First-principles data

formula, space group, functional, ΔHf [eV/atom]
LiTl2GeCl5, Cmc21, r2SCAN+rVV10, -1.3
ScTl, P4/mmm, DFT-r2SCAN, -0.4
Ag3In4, P-3, DFT-r2SCAN, 0.0
lead zirconate titanate 50/50 (Pb2ZrTiO6), Cc, DFT-r2SCAN, -2.6
HfNiIrGa, I-4m2, DFT-r2SCAN, -0.7
Ti4Fe3Ir, P4/mmm, DFT-r2SCAN, -0.4
ScIrGa, P-62m, DFT-r2SCAN, -0.9
Mg2Pt4ZnSi3, P-4m2, DFT-r2SCAN, -0.7
H14SiC4N2F6, P-1, r2SCAN+rVV10, -1.1
Rb2CdNp3O12, P-1, r2SCAN+U, -2.4
CuV3(PO4)4, Pm, r2SCAN+U, -2.4
Zr2ZnGa3, R-3m, DFT-r2SCAN, -0.6
Y2Ag, P4/mmm, DFT-r2SCAN, -0.2
C10H6CuN6O8, P-1, r2SCAN+rVV10, -0.2
NaBiWO4(SO4), I-4, DFT-r2SCAN, -1.9
FeInZrSe3, Cmcm, DFT-r2SCAN, -0.9
Y4PSeS2, P2/m, DFT-r2SCAN, -2.2
KYCl4, P2/c, r2SCAN+rVV10, -2.6
Pd4Cu3Bi, P4/mmm, DFT-r2SCAN, -0.1
LaMnCoGe2, I-4m2, DFT-r2SCAN, -0.6
K2NiBr2Cl4, I4/mmm, r2SCAN+U+rVV10, -1.2
ZrPt2Al4, Pnma, DFT-r2SCAN, -1.0
Zr2GaAl2, Fdd2, DFT-r2SCAN, -0.6
InSnSe, I4/mmm, r2SCAN+rVV10, -0.4
SrLaO2Br, Cmcm, DFT-r2SCAN, -3.2
Ba2CePaO6, Fm-3m, DFT-r2SCAN, -3.5
Ca2Pd4Ga3Si, P-4m2, DFT-r2SCAN, -0.7
La4Ni2Al5, P2/m, DFT-r2SCAN, -0.3
C11H11NO4S, P-1, r2SCAN+rVV10, -0.3
Sr2Mg3Ag2, C2/m, DFT-r2SCAN, -0.2
Na3Ca2PaSe6, C2/m, r2SCAN+rVV10, -1.8
LaIr4Ge6, I-42m, DFT-r2SCAN, -0.5